GaAlBP3 [Imm2], at the lattice parameters of GaAlBAs3
functional: r2SCAN
computed band gap: 1.30 eV

In2CdF4 [I4/mmm]
functional: r2SCAN+rVV10
elastic constant C13: 23.87 GPa
elastic constant C33: 57.38 GPa
elastic constant C44: 23.10 GPa
Poisson's ratio (Hill average): 0.274

FrNaHgS2 [I-4m2]
functional: PBEsol
volume: 27.6 Å³ per atom

Si6MoWCo4 [I4/mmm]
functional: PBEsol
computed band gap: 0.00 eV

TiNb2Ru3 [P4/mmm]
functional: PET-OMat-S (machine-learned potential)
shear modulus (Hill average): 68.97 GPa
Young's modulus (Hill average): 187.3 GPa
elastic constant C11: 325.7 GPa
elastic constant C12: 153.3 GPa
elastic constant C13: 182.1 GPa
elastic constant C33: 289.0 GPa

Ga3AlAsP3 [Pmm2]
functional: PET-MAD-S 1.6 (machine-learned potential)
volume: 20.9 Å³ per atom

Ir2Pt [Immm], at the lattice parameters of Ir2Ni
functional: PBEsol
lowest optical phonon at the zone centre (negative if imaginary): 145.8 cm⁻¹
electron-phonon coupling constant λ: 0.333
electrons' mean free path at 300 K: 9.924 nm

EuGe2-type BaSi2, [0001] axis strained by +2.4%, remaining dimensions unchanged
functional: WC
density of states within about 0.2 eV of the Fermi level: 0.343 states/eV per atom
mean Fermi velocity: 5.742 10⁵ m/s
uniaxial stress, positive in tension: 1.642 GPa

KRbTiF4Cl2 [Cm]
functional: r2SCAN+D3(BJ)-ATM
formation energy: -3.06 eV per atom

Tl2CdGeS4 [I-42m]
functional: r2SCAN
electron effective mass: 0.44 electron masses

VCu2 [Immm]
functional: r2SCAN
volume: 12.0 Å³ per atom

paramontroseite VO2 [Pnma], +2.4% biaxial strain parallel to (010), zero out-of-plane strain
functional: PBEsol+U
density of states within about 0.4 eV of the Fermi level: 0.112 states/eV per atom
spin polarisation near the Fermi level: 99.97 %
largest spin moment on one atom: 1.089 μB